Relaxed structures from a DFT study of Mg on Ta's site at the ⟨100⟩ edge dislocation in Ta (Im-3m)

They can include metastable forms and reference structures, such as a clean host or a free molecule. Learned potentials proposed many of the starting structures, and made any amorphous part.

The defect in the dipole's cell (MgTa407), relaxed in PBEsol with the first 198 atoms held:
408
Lattice="28.0768 0 0 0.112 27.8346 2.3206 0 0 9.2825" pbc="T T T"
Ta 1.74 1.215 2.318
Ta 12.309 1.242 2.318
Ta 5.327 1.472 2.318
Ta 8.729 1.502 2.318
Ta 17.715 3.101 2.318
Ta 21.093 3.052 2.319
Ta 24.468 3.122 2.318
Ta 14.313 3.249 2.318
Ta 27.883 3.274 2.318
Ta 3.347 3.497 2.319
Ta 10.697 3.538 2.317
Ta 7.019 3.828 2.317
Ta 16.106 5.436 2.319
Ta 19.435 5.353 2.319
Ta 22.764 5.365 2.319
Ta 26.097 5.458 2.318
Ta 1.37 5.593 2.318
Ta 12.763 5.572 2.317
Ta 4.778 5.749 2.321
Ta 9.258 5.774 2.313
Ta 17.836 7.697 2.318
Ta 21.106 7.659 2.319
Ta 24.381 7.711 2.319
Ta 14.589 7.81 2.318
Ta 27.636 7.831 2.318
Ta 2.739 8.019 2.319
Ta 11.427 8.005 2.315
Ta 5.71 8.284 2.317
Ta 8.484 8.375 2.315
Ta 0.963 10.323 2.319
Ta 13.211 10.316 2.317
Ta 4.005 10.595 2.318
Ta 10.188 10.617 2.316
Ta 7.082 10.804 2.316
Ta 5.515 13.109 2.318
Ta 8.672 13.114 2.316
Ta 3.933 15.4 2.317
Ta 10.266 15.406 2.318
Ta 7.101 15.495 2.317
Ta 5.497 17.825 2.317
Ta 8.721 17.83 2.318
Ta 7.118 20.176 2.318
Ta 5.461 22.47 2.318
Ta 8.789 22.482 2.318
Ta 3.756 24.713 2.319
Ta 10.51 24.734 2.319
Ta 7.131 24.783 2.318
Ta 1.984 26.882 2.318
Ta 12.273 26.921 2.318
Ta 5.442 27.041 2.318
Ta 8.841 27.06 2.318
Ta 14.161 1.058 4.639
Ta 28.016 1.079 4.639
Ta 3.553 1.359 4.638
Ta 10.469 1.425 4.638
Ta 7.043 1.525 4.638
Ta 19.401 3.06 4.639
Ta 22.783 3.075 4.639
Ta 16.023 3.164 4.639
Ta 26.164 3.188 4.639
Ta 1.551 3.376 4.639
Ta 12.562 3.352 4.638
Ta 5.207 3.688 4.639
Ta 8.789 3.801 4.638
Ta 21.1 5.344 4.639
Ta 17.769 5.387 4.64
Ta 24.431 5.407 4.639
Ta 14.436 5.5 4.639
Ta 27.765 5.52 4.638
Ta 11.097 5.629 4.637
Ta 3.053 5.663 4.64
Ta 6.778 5.936 4.645
Ta 16.206 7.748 4.639
Ta 19.47 7.666 4.639
Ta 22.744 7.674 4.64
Ta 26.014 7.767 4.639
Ta 1.161 7.909 4.639
Ta 12.992 7.902 4.637
Ta 4.266 8.111 4.638
Ta 9.918 8.076 4.635
Ta 7.119 8.6 4.637
Ta 2.487 10.444 4.639
Ta 11.692 10.442 4.636
Ta 5.509 10.768 4.638
Ta 8.679 10.779 4.637
Ta 3.943 13.016 4.638
Ta 10.246 13.026 4.637
Ta 7.096 13.143 4.637
Ta 5.514 15.464 4.637
Ta 8.687 15.472 4.638
Ta 7.109 17.841 4.638
Ta 5.48 20.161 4.638
Ta 8.754 20.169 4.639
Ta 7.124 22.491 4.639
Ta 5.441 24.76 4.639
Ta 8.823 24.775 4.639
Ta 3.726 26.98 4.638
Ta 10.546 27.007 4.639
Ta 7.143 27.07 4.639
Ta 1.74 1.215 6.959
Ta 12.309 1.242 6.959
Ta 5.327 1.472 6.959
Ta 8.729 1.501 6.959
Ta 17.715 3.101 6.96
Ta 21.093 3.052 6.96
Ta 24.468 3.122 6.959
Ta 14.313 3.249 6.96
Ta 27.883 3.274 6.959
Ta 3.347 3.497 6.96
Ta 10.697 3.538 6.958
Ta 7.019 3.828 6.959
Ta 16.106 5.436 6.96
Ta 19.435 5.353 6.96
Ta 22.764 5.365 6.96
Ta 26.097 5.458 6.959
Ta 1.37 5.593 6.959
Ta 12.763 5.572 6.958
Ta 4.778 5.749 6.962
Ta 9.258 5.774 6.954
Ta 17.836 7.697 6.96
Ta 21.106 7.659 6.961
Ta 24.381 7.711 6.96
Ta 14.589 7.81 6.959
Ta 27.636 7.831 6.959
Ta 2.739 8.019 6.96
Ta 11.427 8.005 6.956
Ta 5.71 8.284 6.958
Ta 8.484 8.375 6.956
Ta 0.963 10.323 6.96
Ta 13.211 10.316 6.958
Ta 4.005 10.595 6.959
Ta 10.188 10.617 6.957
Ta 7.082 10.804 6.958
Ta 5.515 13.109 6.959
Ta 8.672 13.114 6.957
Ta 3.933 15.4 6.958
Ta 10.266 15.406 6.959
Ta 7.101 15.495 6.958
Ta 5.497 17.825 6.958
Ta 8.721 17.83 6.959
Ta 7.118 20.176 6.959
Ta 5.461 22.47 6.96
Ta 8.789 22.482 6.959
Ta 3.756 24.713 6.96
Ta 10.51 24.734 6.96
Ta 7.131 24.783 6.959
Ta 1.984 26.882 6.959
Ta 12.273 26.921 6.959
Ta 5.442 27.041 6.959
Ta 8.841 27.06 6.96
Ta 14.162 1.058 9.28
Ta 28.016 1.079 9.28
Ta 3.553 1.359 9.279
Ta 10.469 1.425 9.279
Ta 7.043 1.525 9.279
Ta 19.401 3.06 9.28
Ta 22.783 3.075 9.28
Ta 16.023 3.164 9.28
Ta 26.164 3.188 9.28
Ta 1.551 3.376 9.28
Ta 12.562 3.352 9.279
Ta 5.206 3.688 9.28
Ta 8.789 3.801 9.279
Ta 21.1 5.343 9.28
Ta 17.769 5.387 9.281
Ta 24.431 5.407 9.279
Ta 14.436 5.5 9.28
Ta 27.765 5.52 9.279
Ta 11.097 5.629 9.277
Ta 3.053 5.663 9.281
Ta 6.778 5.936 9.285
Ta 16.206 7.748 9.28
Ta 19.47 7.666 9.28
Ta 22.744 7.674 9.281
Ta 26.014 7.767 9.28
Ta 1.161 7.909 9.28
Ta 12.992 7.902 9.277
Ta 4.266 8.111 9.279
Ta 9.918 8.076 9.276
Ta 7.119 8.6 9.277
Ta 2.487 10.444 9.28
Ta 11.692 10.442 9.277
Ta 5.509 10.768 9.279
Ta 8.679 10.779 9.277
Ta 3.943 13.016 9.279
Ta 10.246 13.026 9.278
Ta 7.096 13.143 9.278
Ta 5.514 15.464 9.278
Ta 8.687 15.472 9.279
Ta 7.109 17.841 9.278
Ta 5.48 20.161 9.279
Ta 8.754 20.169 9.28
Ta 7.125 22.491 9.279
Ta 5.441 24.76 9.28
Ta 8.823 24.775 9.28
Ta 3.726 26.98 9.279
Ta 10.546 27.007 9.279
Ta 7.143 27.07 9.279
Ta 19.382 0.78 2.319
Ta 22.786 0.797 2.319
Ta 15.945 0.916 2.319
Ta 26.243 0.954 2.319
Ta 19.505 10.003 2.319
Ta 22.729 10.009 2.32
Ta 16.316 10.113 2.317
Ta 25.923 10.127 2.32
Ta 21.126 12.34 2.322
Ta 17.959 12.422 2.322
Ta 24.293 12.438 2.324
Ta 14.85 12.633 2.318
Ta 27.404 12.646 2.319
Ta 2.404 12.884 2.318
Ta 11.785 12.89 2.318
Ta 19.553 14.721 2.314
Ta 22.709 14.738 2.315
Ta 16.435 14.933 2.323
Ta 25.818 14.958 2.325
Ta 0.816 15.2 2.32
Ta 13.37 15.199 2.319
Ta 21.143 17.041 2.314
Ta 18.042 17.201 2.317
Ta 24.193 17.259 2.319
Ta 15.012 17.512 2.317
Ta 27.245 17.517 2.316
Ta 2.298 17.709 2.317
Ta 11.907 17.721 2.319
Ta 19.726 19.434 2.301
Ta 22.471 19.597 2.333
Ta 16.805 19.819 2.31
Ta 25.457 19.822 2.31
Ta 0.578 20.003 2.317
Ta 13.644 20.025 2.317
Ta 3.841 20.123 2.318
Ta 10.391 20.14 2.318
Ta 23.415 22.091 2.283
Ta 26.844 22.237 2.316
Ta 15.482 22.258 2.31
Ta 2.124 22.374 2.319
Ta 12.126 22.4 2.317
Ta 21.197 24.026 2.31
Ta 17.553 24.278 2.318
Ta 24.871 24.335 2.309
Ta 0.338 24.557 2.318
Ta 13.927 24.581 2.315
Ta 19.49 26.346 2.323
Ta 22.898 26.369 2.317
Ta 15.922 26.585 2.317
Ta 26.486 26.618 2.314
Ta 19.03 22.028 2.37
Ta 17.673 0.832 4.638
Ta 21.084 0.772 4.639
Ta 24.501 0.856 4.641
Ta 17.904 10.046 4.639
Ta 21.117 9.996 4.641
Ta 24.33 10.06 4.641
Ta 14.749 10.205 4.638
Ta 27.495 10.218 4.64
Ta 19.538 12.363 4.641
Ta 22.714 12.376 4.642
Ta 16.395 12.515 4.639
Ta 25.857 12.533 4.64
Ta 0.866 12.764 4.639
Ta 13.314 12.758 4.638
Ta 21.13 14.69 4.641
Ta 17.986 14.802 4.642
Ta 24.27 14.831 4.64
Ta 14.907 15.07 4.639
Ta 27.352 15.078 4.64
Ta 2.365 15.313 4.638
Ta 11.828 15.318 4.639
Ta 19.55 17.062 4.641
Ta 22.692 17.097 4.641
Ta 16.532 17.371 4.641
Ta 25.718 17.39 4.639
Ta 0.715 17.623 4.638
Ta 13.479 17.629 4.639
Ta 3.891 17.781 4.637
Ta 10.323 17.793 4.639
Ta 21.056 19.302 4.645
Ta 18.269 19.718 4.644
Ta 23.942 19.727 4.639
Ta 15.239 19.928 4.641
Ta 27.042 19.929 4.638
Ta 2.2 20.067 4.638
Ta 12.028 20.09 4.639
Ta 21.511 21.943 4.625
Ta 17.138 22.199 4.641
Ta 25.149 22.177 4.636
Ta 0.449 22.312 4.639
Ta 13.8 22.334 4.638
Ta 3.789 22.425 4.639
Ta 10.46 22.449 4.638
Ta 19.436 24.056 4.638
Ta 23.041 24.17 4.638
Ta 15.681 24.474 4.639
Ta 26.659 24.453 4.638
Ta 2.057 24.645 4.639
Ta 12.208 24.668 4.639
Ta 21.185 26.324 4.64
Ta 17.747 26.418 4.639
Ta 24.68 26.483 4.639
Ta 0.204 26.752 4.638
Ta 14.068 26.77 4.638
Ta 19.032 22.026 6.912
Ta 19.383 0.781 6.96
Ta 22.787 0.796 6.96
Ta 15.943 0.915 6.96
Ta 26.24 0.952 6.96
Ta 19.505 10.003 6.961
Ta 22.729 10.009 6.962
Ta 16.315 10.113 6.959
Ta 25.922 10.128 6.96
Ta 21.126 12.34 6.96
Ta 17.959 12.422 6.958
Ta 24.293 12.438 6.958
Ta 14.849 12.633 6.958
Ta 27.404 12.645 6.959
Ta 2.404 12.884 6.958
Ta 11.785 12.891 6.957
Ta 19.553 14.721 6.969
Ta 22.71 14.738 6.966
Ta 16.434 14.932 6.958
Ta 25.818 14.959 6.955
Ta 0.817 15.2 6.959
Ta 13.371 15.198 6.958
Ta 21.143 17.04 6.968
Ta 18.041 17.199 6.966
Ta 24.194 17.26 6.961
Ta 15.012 17.513 6.964
Ta 27.245 17.517 6.962
Ta 2.298 17.709 6.957
Ta 11.908 17.72 6.96
Ta 19.724 19.432 6.991
Ta 22.469 19.597 6.953
Ta 16.806 19.818 6.976
Ta 25.457 19.823 6.965
Ta 0.578 20.002 6.96
Ta 13.644 20.025 6.963
Ta 3.841 20.123 6.958
Ta 10.392 20.141 6.959
Ta 23.415 22.092 6.983
Ta 26.845 22.237 6.96
Ta 15.482 22.258 6.969
Ta 2.124 22.374 6.96
Ta 12.126 22.4 6.96
Ta 21.197 24.026 6.967
Ta 17.553 24.278 6.96
Ta 24.872 24.335 6.967
Ta 0.338 24.557 6.959
Ta 13.927 24.581 6.962
Ta 19.49 26.346 6.956
Ta 22.899 26.369 6.963
Ta 15.922 26.585 6.961
Ta 26.485 26.617 6.963
Ta 17.673 0.832 9.281
Ta 21.084 0.772 9.281
Ta 24.501 0.856 9.28
Ta 17.901 10.042 9.28
Ta 21.117 9.992 9.282
Ta 24.333 10.056 9.282
Ta 14.748 10.205 9.28
Ta 27.495 10.217 9.281
Ta 19.54 12.357 9.282
Ta 22.712 12.368 9.282
Ta 16.392 12.512 9.28
Ta 25.861 12.527 9.281
Ta 0.869 12.762 9.28
Ta 13.311 12.756 9.28
Ta 21.132 14.675 9.282
Ta 17.967 14.779 9.282
Ta 24.295 14.799 9.281
Ta 14.902 15.072 9.281
Ta 27.357 15.082 9.281
Ta 2.364 15.312 9.28
Ta 11.827 15.316 9.28
Ta 19.524 17.009 9.282
Ta 22.747 17.027 9.281
Ta 16.532 17.377 9.283
Ta 25.714 17.404 9.28
Ta 0.72 17.622 9.279
Ta 13.472 17.627 9.282
Ta 3.892 17.78 9.278
Ta 10.321 17.791 9.28
Mg 21.129 19.194 9.287
Ta 18.326 19.694 9.286
Ta 23.915 19.714 9.281
Ta 15.233 19.932 9.282
Ta 27.058 19.926 9.279
Ta 2.206 20.066 9.28
Ta 12.023 20.089 9.28
Ta 21.267 21.916 9.258
Ta 17.202 22.171 9.281
Ta 25.166 22.156 9.277
Ta 0.457 22.312 9.28
Ta 13.803 22.336 9.28
Ta 3.792 22.426 9.28
Ta 10.458 22.45 9.279
Ta 19.424 24.067 9.28
Ta 22.977 24.13 9.28
Ta 15.709 24.455 9.28
Ta 26.674 24.454 9.28
Ta 2.061 24.645 9.28
Ta 12.207 24.669 9.28
Ta 21.183 26.327 9.281
Ta 17.748 26.422 9.28
Ta 24.667 26.464 9.281
Ta 0.21 26.754 9.279
Ta 14.073 26.765 9.279

The defect in the dipole's cell (MgTa407), relaxed in PBEsol with the first 194 atoms held:
408
Lattice="28.0768 0 0 0.112 27.8346 2.3206 0 0 9.2825" pbc="T T T"
Ta 19.383 0.775 2.318
Ta 22.782 0.793 2.319
Ta 15.951 0.914 2.319
Ta 26.24 0.953 2.319
Ta 17.715 3.101 2.318
Ta 21.093 3.052 2.319
Ta 24.468 3.122 2.318
Ta 14.313 3.249 2.318
Ta 27.883 3.274 2.318
Ta 3.347 3.497 2.319
Ta 10.697 3.538 2.317
Ta 7.019 3.828 2.317
Ta 16.106 5.436 2.319
Ta 19.435 5.353 2.319
Ta 22.764 5.365 2.319
Ta 26.097 5.458 2.318
Ta 1.37 5.593 2.318
Ta 12.763 5.572 2.317
Ta 4.778 5.749 2.321
Ta 9.258 5.774 2.313
Ta 17.836 7.697 2.318
Ta 21.106 7.659 2.319
Ta 24.381 7.711 2.319
Ta 14.589 7.81 2.318
Ta 27.636 7.831 2.318
Ta 2.739 8.019 2.319
Ta 11.427 8.005 2.315
Ta 5.71 8.284 2.317
Ta 8.484 8.375 2.315
Ta 19.503 10.005 2.319
Ta 22.727 10.01 2.32
Ta 16.317 10.117 2.317
Ta 25.921 10.127 2.32
Ta 0.963 10.323 2.319
Ta 13.211 10.316 2.317
Ta 21.123 12.34 2.32
Ta 17.958 12.429 2.319
Ta 24.292 12.435 2.32
Ta 19.552 14.721 2.321
Ta 22.71 14.726 2.319
Ta 21.143 17.031 2.32
Ta 19.74 19.46 2.322
Ta 22.514 19.551 2.32
Ta 18.967 22.061 2.325
Ta 23.446 22.086 2.318
Ta 21.206 24.007 2.319
Ta 19.495 26.333 2.319
Ta 22.897 26.362 2.319
Ta 17.678 0.828 4.639
Ta 21.081 0.765 4.639
Ta 24.498 0.855 4.64
Ta 19.401 3.06 4.639
Ta 22.783 3.075 4.639
Ta 16.023 3.164 4.639
Ta 26.164 3.188 4.639
Ta 1.551 3.376 4.639
Ta 12.562 3.352 4.638
Ta 5.207 3.688 4.639
Ta 8.789 3.801 4.638
Ta 21.1 5.344 4.639
Ta 17.769 5.387 4.64
Ta 24.431 5.407 4.639
Ta 14.436 5.5 4.639
Ta 27.765 5.52 4.638
Ta 11.097 5.629 4.637
Ta 3.053 5.663 4.64
Ta 6.778 5.936 4.645
Ta 16.206 7.748 4.639
Ta 19.47 7.666 4.639
Ta 22.744 7.674 4.64
Ta 26.014 7.767 4.639
Ta 1.161 7.909 4.639
Ta 12.992 7.902 4.637
Ta 4.266 8.111 4.638
Ta 9.918 8.076 4.635
Ta 7.119 8.6 4.637
Ta 17.903 10.046 4.639
Ta 21.115 9.994 4.641
Ta 24.33 10.056 4.641
Ta 14.75 10.207 4.638
Ta 27.495 10.216 4.64
Ta 19.537 12.363 4.64
Ta 22.71 12.371 4.641
Ta 16.396 12.52 4.639
Ta 25.858 12.526 4.64
Ta 21.129 14.691 4.641
Ta 17.979 14.809 4.641
Ta 24.281 14.818 4.64
Ta 19.545 17.056 4.641
Ta 22.715 17.067 4.64
Ta 21.105 19.235 4.641
Ta 21.446 21.899 4.638
Ta 19.435 24.034 4.64
Ta 23.018 24.146 4.639
Ta 21.181 26.31 4.64
Ta 17.755 26.41 4.64
Ta 24.671 26.476 4.64
Ta 19.383 0.775 6.96
Ta 22.782 0.793 6.96
Ta 15.951 0.914 6.96
Ta 26.24 0.953 6.96
Ta 17.715 3.101 6.96
Ta 21.093 3.052 6.96
Ta 24.468 3.122 6.959
Ta 14.313 3.249 6.96
Ta 27.883 3.274 6.959
Ta 3.347 3.497 6.96
Ta 10.697 3.538 6.958
Ta 7.019 3.828 6.959
Ta 16.106 5.436 6.96
Ta 19.435 5.353 6.96
Ta 22.764 5.365 6.96
Ta 26.097 5.458 6.959
Ta 1.37 5.593 6.959
Ta 12.763 5.572 6.958
Ta 4.778 5.749 6.962
Ta 9.258 5.774 6.954
Ta 17.836 7.697 6.96
Ta 21.106 7.659 6.961
Ta 24.381 7.711 6.96
Ta 14.589 7.81 6.959
Ta 27.636 7.831 6.959
Ta 2.739 8.019 6.96
Ta 11.427 8.005 6.956
Ta 5.71 8.284 6.958
Ta 8.484 8.375 6.956
Ta 19.503 10.005 6.96
Ta 22.727 10.01 6.962
Ta 16.317 10.117 6.959
Ta 25.921 10.127 6.961
Ta 0.963 10.323 6.96
Ta 13.211 10.316 6.958
Ta 21.123 12.34 6.962
Ta 17.958 12.429 6.96
Ta 24.292 12.435 6.961
Ta 19.552 14.721 6.962
Ta 22.71 14.726 6.961
Ta 21.143 17.031 6.961
Ta 19.741 19.461 6.963
Ta 22.515 19.551 6.961
Ta 18.966 22.062 6.966
Ta 23.446 22.086 6.959
Ta 21.206 24.007 6.961
Ta 19.495 26.333 6.96
Ta 22.897 26.362 6.96
Ta 17.678 0.828 9.28
Ta 21.081 0.765 9.28
Ta 24.498 0.855 9.281
Ta 19.401 3.06 9.28
Ta 22.783 3.075 9.28
Ta 16.023 3.164 9.28
Ta 26.164 3.188 9.28
Ta 1.551 3.376 9.28
Ta 12.562 3.352 9.279
Ta 5.206 3.688 9.28
Ta 8.789 3.801 9.279
Ta 21.1 5.343 9.28
Ta 17.769 5.387 9.281
Ta 24.431 5.407 9.279
Ta 14.436 5.5 9.28
Ta 27.765 5.52 9.279
Ta 11.097 5.629 9.277
Ta 3.053 5.663 9.281
Ta 6.778 5.936 9.285
Ta 16.206 7.748 9.28
Ta 19.47 7.666 9.28
Ta 22.744 7.674 9.281
Ta 26.014 7.767 9.28
Ta 1.161 7.909 9.28
Ta 12.992 7.902 9.277
Ta 4.266 8.111 9.279
Ta 9.918 8.076 9.276
Ta 7.119 8.6 9.277
Ta 17.903 10.046 9.279
Ta 21.115 9.994 9.281
Ta 24.33 10.056 9.282
Ta 14.75 10.207 9.279
Ta 27.495 10.216 9.28
Ta 19.537 12.363 9.281
Ta 22.71 12.371 9.282
Ta 16.395 12.52 9.279
Ta 25.858 12.526 9.28
Ta 21.129 14.691 9.282
Ta 17.979 14.809 9.282
Ta 24.282 14.818 9.281
Ta 19.545 17.056 9.282
Ta 22.715 17.067 9.281
Ta 21.105 19.235 9.282
Ta 21.447 21.899 9.277
Ta 19.435 24.034 9.281
Ta 23.018 24.146 9.28
Ta 21.181 26.31 9.28
Ta 17.755 26.41 9.281
Ta 24.671 26.476 9.281
Ta 1.739 1.216 2.317
Ta 12.31 1.244 2.317
Ta 5.327 1.474 2.319
Ta 8.73 1.503 2.319
Ta 4.004 10.595 2.318
Ta 10.188 10.617 2.316
Ta 7.081 10.802 2.317
Ta 14.852 12.637 2.318
Ta 27.404 12.642 2.319
Ta 2.402 12.882 2.318
Ta 11.787 12.89 2.317
Ta 5.512 13.105 2.318
Ta 8.673 13.111 2.316
Ta 16.44 14.945 2.32
Ta 25.818 14.953 2.319
Ta 0.817 15.193 2.318
Ta 13.376 15.196 2.319
Ta 3.933 15.397 2.317
Ta 10.265 15.404 2.318
Ta 7.1 15.476 2.317
Ta 18.036 17.219 2.32
Ta 24.219 17.24 2.319
Ta 15.016 17.518 2.32
Ta 27.258 17.512 2.318
Ta 2.297 17.7 2.318
Ta 11.912 17.71 2.319
Ta 5.499 17.828 2.317
Ta 8.717 17.833 2.317
Ta 16.795 19.829 2.322
Ta 25.487 19.816 2.319
Ta 0.588 20.004 2.319
Ta 13.636 20.024 2.319
Ta 3.822 20.119 2.318
Ta 10.41 20.133 2.316
Ta 7.118 20.173 2.317
Ta 26.853 22.243 2.32
Ta 15.462 22.263 2.32
Ta 2.124 22.383 2.32
Ta 12.122 22.404 2.317
Ta 5.463 22.462 2.319
Ta 8.788 22.473 2.317
Ta 17.527 24.297 2.319
Ta 24.877 24.338 2.318
Ta 0.338 24.562 2.318
Ta 13.915 24.587 2.318
Ta 3.756 24.715 2.319
Ta 10.511 24.735 2.318
Ta 7.133 24.8 2.318
Ta 15.916 26.593 2.319
Ta 26.484 26.621 2.319
Ta 1.983 26.883 2.317
Ta 12.276 26.922 2.317
Ta 5.443 27.04 2.318
Ta 8.841 27.059 2.318
Ta 14.161 1.059 4.639
Ta 28.016 1.079 4.639
Ta 3.551 1.358 4.639
Ta 10.472 1.424 4.638
Ta 7.042 1.524 4.638
Ta 2.486 10.444 4.64
Ta 11.693 10.442 4.637
Ta 5.508 10.766 4.639
Ta 8.68 10.777 4.638
Ta 0.866 12.76 4.639
Ta 13.316 12.758 4.638
Ta 3.943 13.018 4.638
Ta 10.245 13.028 4.636
Ta 7.095 13.141 4.635
Ta 14.911 15.077 4.64
Ta 27.355 15.074 4.639
Ta 2.363 15.309 4.635
Ta 11.832 15.316 4.635
Ta 5.513 15.466 4.64
Ta 8.686 15.473 4.642
Ta 16.534 17.394 4.642
Ta 25.735 17.391 4.639
Ta 0.727 17.618 4.64
Ta 13.476 17.628 4.641
Ta 3.895 17.774 4.635
Ta 7.109 17.836 4.635
Ta 10.318 17.785 4.637
Ta 23.956 19.724 4.64
Ta 18.308 19.76 4.643
Ta 15.232 19.933 4.642
Ta 27.063 19.925 4.64
Ta 2.219 20.067 4.641
Ta 12.01 20.085 4.641
Ta 5.45 20.16 4.591
Ta 8.783 20.168 4.587
Ta 17.128 22.207 4.641
Ta 25.171 22.172 4.639
Ta 0.459 22.315 4.642
Ta 13.789 22.334 4.64
Ta 3.794 22.43 4.637
Ta 10.455 22.45 4.634
Ta 7.125 22.492 4.639
Ta 15.663 24.483 4.64
Ta 26.672 24.459 4.639
Ta 2.058 24.646 4.636
Ta 12.205 24.67 4.636
Ta 5.445 24.752 4.643
Ta 8.821 24.768 4.642
Ta 0.206 26.757 4.639
Ta 14.065 26.778 4.639
Ta 3.73 26.979 4.635
Ta 10.545 27.006 4.636
Ta 7.143 27.071 4.636
Ta 1.739 1.216 6.96
Ta 12.31 1.244 6.96
Ta 5.327 1.474 6.958
Ta 8.73 1.503 6.958
Ta 4.003 10.596 6.959
Ta 10.189 10.617 6.958
Ta 7.082 10.801 6.958
Ta 14.852 12.637 6.959
Ta 27.402 12.64 6.96
Ta 2.403 12.884 6.959
Ta 11.787 12.893 6.958
Ta 5.517 13.105 6.959
Ta 8.668 13.11 6.957
Ta 16.438 14.946 6.961
Ta 25.82 14.953 6.96
Ta 0.819 15.197 6.96
Ta 13.374 15.202 6.96
Ta 3.922 15.386 6.958
Ta 10.275 15.392 6.959
Ta 7.1 15.486 6.958
Ta 18.037 17.218 6.961
Ta 24.218 17.239 6.96
Ta 15.012 17.519 6.961
Ta 27.261 17.511 6.96
Ta 2.309 17.711 6.959
Ta 11.901 17.722 6.96
Ta 5.47 17.78 6.959
Ta 8.747 17.783 6.959
Ta 16.796 19.829 6.964
Ta 25.487 19.816 6.959
Ta 0.578 20.003 6.96
Ta 13.646 20.025 6.961
Ta 3.847 20.121 6.959
Ta 10.384 20.134 6.958
Mg 7.118 20.182 6.958
Ta 26.855 22.242 6.96
Ta 15.461 22.263 6.961
Ta 2.135 22.376 6.961
Ta 12.111 22.397 6.959
Ta 5.422 22.523 6.96
Ta 8.828 22.534 6.959
Ta 17.525 24.297 6.961
Ta 24.877 24.337 6.959
Ta 0.342 24.559 6.96
Ta 13.912 24.584 6.959
Ta 3.745 24.728 6.96
Ta 10.522 24.748 6.96
Ta 7.132 24.783 6.959
Ta 15.916 26.593 6.96
Ta 26.483 26.62 6.96
Ta 1.983 26.882 6.959
Ta 12.275 26.921 6.959
Ta 5.446 27.048 6.959
Ta 8.839 27.067 6.96
Ta 14.162 1.06 9.28
Ta 28.016 1.08 9.281
Ta 3.554 1.358 9.28
Ta 10.469 1.424 9.279
Ta 7.044 1.526 9.28
Ta 2.487 10.444 9.281
Ta 11.693 10.441 9.278
Ta 5.508 10.766 9.279
Ta 8.679 10.777 9.278
Ta 0.866 12.76 9.28
Ta 13.316 12.758 9.279
Ta 3.943 13.018 9.281
Ta 10.245 13.028 9.279
Ta 7.095 13.141 9.281
Ta 14.911 15.077 9.281
Ta 27.355 15.075 9.28
Ta 2.363 15.309 9.283
Ta 11.832 15.316 9.284
Ta 5.513 15.465 9.275
Ta 8.686 15.474 9.276
Ta 16.534 17.394 9.283
Ta 25.735 17.391 9.28
Ta 0.728 17.619 9.278
Ta 13.476 17.627 9.28
Ta 3.895 17.775 9.281
Ta 7.108 17.835 9.281
Ta 10.319 17.784 9.282
Ta 23.957 19.724 9.28
Ta 18.308 19.759 9.284
Ta 15.232 19.933 9.283
Ta 27.063 19.926 9.281
Ta 2.218 20.068 9.277
Ta 12.01 20.085 9.277
Ta 5.451 20.159 9.327
Ta 8.782 20.166 9.325
Ta 17.127 22.206 9.283
Ta 25.171 22.172 9.28
Ta 0.459 22.315 9.28
Ta 13.789 22.334 9.278
Ta 3.794 22.43 9.284
Ta 10.456 22.45 9.283
Ta 7.125 22.492 9.278
Ta 15.663 24.483 9.281
Ta 26.672 24.459 9.28
Ta 2.057 24.646 9.283
Ta 12.205 24.669 9.282
Ta 5.445 24.753 9.276
Ta 8.822 24.767 9.276
Ta 0.206 26.757 9.279
Ta 14.065 26.777 9.279
Ta 3.729 26.98 9.282
Ta 10.544 27.007 9.282
Ta 7.144 27.071 9.282
